Calculated properties

compound, symmetry, functional, result
RuCaP, #129, r²SCAN, bulk modulus 67 GPa
Ni2Rh, Immm, GGA-PBE, "maximum local moment m_max 0.82 μ_B; magnetisation μ_0M 0.75 T; Fermi-level spin polarization magnitude 50 %; lowest energy among non-FM spin configurations, referenced to FM 41 meV per magnetic atom"
PtBe3, I4/mmm, r²SCAN, V/N 9.9 Å³ per atom
RhCrCaO4, #11, r2SCAN+U, calculated density 5.07 g/cm^3; energy relative to competing phases 43 meV atom⁻¹